| Crystal | Space group | Case | Theory | Remark | Result |
|---|---|---|---|---|---|
| wurtzite AlN | P63mc | Zn on Al's site next to a vacancy of Al, net spin 3 μB at charge -1 and 2 μB at charge -2 | r²SCAN | the spin is unsure; the pair isn't bound at some charges; such values missed their lab check | emission width at 0 K (electron capture at charge -1) 0.47 eV; emission width at 0 K (hole capture at charge -2) 0.47 eV |
| C | Fd-3m | N on C's site next to interstitial H, net spin 1 μB at charge +1 and 0 μB at charge 0 | HISS | such values missed their lab check | emission width at 0 K (electron capture at charge +1) 0.71 eV |
| HZO | Pc | Rh_Hf, total magnetic moment 1 μB for q = -4 and 0 μB for q = -5, metastable configuration at q = -5 | DD-r²SCAN | it has rearranged away from the named sites; one charge is never the lowest (negative U); the host also self-traps holes; such values missed their lab check | emission width at 0 K (hole capture at charge -5) 0.49 eV |
| 4H-silicon carbide | - | Al_C, k-type C site, M = 1 μB (q = +2), M = 2 μB (q = +1), metastable structure at q = +1 | HISS | the same atoms are lower as another defect; the spin is unsure; such values missed their lab check | emission width at 0 K (electron capture at charge +2) 0.38 eV |
| rutile (titanium dioxide) | - | Au_Ti, net magnetization 0 μB (q = +1), 1 μB (q = 0) | DD-r²SCAN | one charge is never the lowest (negative U); depends on the cell's size; a lower state was found; such values missed their lab check | emission width at 0 K (electron capture at charge +1) 0.53 eV |
| m-hafnium oxide | - | (H_i–W_Hf) defect complex, total magnetic moment 2 μB for q = +1 and 1 μB for q = 0, metastable configuration at q = +1 | HISS | one vibration describes it poorly; the host also self-traps holes; such values missed their lab check | emission width at 0 K (hole capture at charge 0) 0.55 eV |
| alpha-alumina | - | vanadium at the aluminum position, net magnetization 2 μB (q = 0), 3 μB (q = -1) | DD-r²SCAN | such values missed their lab check | emission width at 0 K (electron capture at charge 0) 0.79 eV; emission width at 0 K (hole capture at charge -1) 0.78 eV |
| MgO | Fm-3m | Ga on Mg's site, net spin 1 μB at charge 0 and 0 μB at charge -1 | DD-r²SCAN | one charge is never the lowest (negative U); such values missed their lab check | emission width at 0 K (hole capture at charge -1) 0.78 eV |
| beta-silicon nitride | P63/m | (Si_N–Mg_Si) defect complex, N site type: 3 × Si at mean 1.73 Å, spin polarization 1 μB at q = +2 and 0 μB at q = +1, metastable minimum used for q = +2 | HSE06 | such values missed their lab check | emission width at 0 K (electron capture at charge +2) 0.68 eV |
| silicon-I | - | (C_i–Bi_Si) defect complex, total magnetic moment 0 μB for q = +1 and 1 μB for q = 0, metastable configuration at q = 0 | r²SCAN | such values missed their lab check | emission width at 0 K (electron capture at charge +1) 0.07 eV; emission width at 0 K (hole capture at charge 0) 0.11 eV |
| beta-Ga2O3 | C2/m | Ca on Ga's site next to a vacancy of Ga, on the Ga site with 4 O neighbours at a mean 1.84 Å and the Ga site with 6 O neighbours at a mean 2.00 Å, net spin 1 μB at charge +1 and 2 μB at charge 0 | DD-r²SCAN | the same atoms are lower as another defect; the spin is unsure; may be a broken-symmetry spin state; such values missed their lab check | emission width at 0 K (electron capture at charge +1) 0.58 eV |
| hexagonal lanthanum oxide | P-3m1 | C_La, net magnetization 2 μB (q = -3), 1 μB (q = -4) | DD-r²SCAN | the same atoms are lower as another defect; the host also self-traps holes; such values missed their lab check | emission width at 0 K (hole capture at charge -4) 0.46 eV |